DFT results

CsLa2CuSe4 (Cmcm) by r²SCAN => formation energy per atom -1.84 eV atom⁻¹
Be2InF7 (C2/m) by r²SCAN => average volume per atom 16.3 Å^3/atom
Cu3V2O8 (P21/c) by r²SCAN => density ρ 4.68 g/cm³, E_compound − E_competing phases 1 meV/atom, cohesive energy (E_coh) 5.08 eV atom⁻¹ [measured: Cu3V2O8 (mcbirneyite, P-1): density 4.5 g/cm³ (calculated from X-ray cell)]
Na2CrReO6 (C2/m) by r2SCAN+U => average volume per atom 10.7 Å^3/atom